Simulation summary

## Bi1 F6 Hg1 Li1 (P3, trigonal), uniaxial strain ∥ [0001]: +1%
PBEsol results
volume: 12.3 Å³/atom

## B3 Ga1 O12 Sc4 (P-1, triclinic)
TM results
volume: 11.5 Å³/atom